| Crystal | Space group | Case | Functional | Result |
|---|---|---|---|---|
| lithium copper gallium selenide LiCuGa2Se4 | I-4, No. 82 | - | r2SCAN | lowest optical phonon at the zone centre (negative if imaginary) 68.70 cm⁻¹; mean electronic relative permittivity 7.112; long-wavelength refractive index (mean over directions) 2.667 |
| Ag2Zn intermetallic | I4/mmm, No. 139 | (100)-plane biaxial strain: -1.2% | HSE06 | computed band gap 0.0 eV |
| full-Heusler TiFe2Ge | Fm-3m | - | PBEsol | lowest optical phonon at the zone centre (negative if imaginary) 246.9 cm⁻¹ |
| NiGaAl intermetallic | F-43m, No. 216 | - | LDA | formation energy -0.4 eV per atom |